Computed values

W(110) covered by a half-monolayer O adlayer in threefold hollows, (2×1) periodicity, recoil ejection of W from the surface, kick along the outward normal to the W atom, which has 10 W-W and 2 W-O bonds to the surface and lies 1.14 Å below the highest atom, 1.13 nm² cell at 0 K / r2SCAN / mean tungsten-tungsten bond length to the surface before the kick 2.91 angstrom / mean length of its W–O bonds with the surface prior to the kick 2.05 angstrom / q_Bader of the kicked W (before the kick) 0.59 e / average QTAIM charge of the O atoms directly bonded to it before the impulse -1.04 e / average QTAIM charge of the W atoms directly bonded to it before the impulse 0.28 e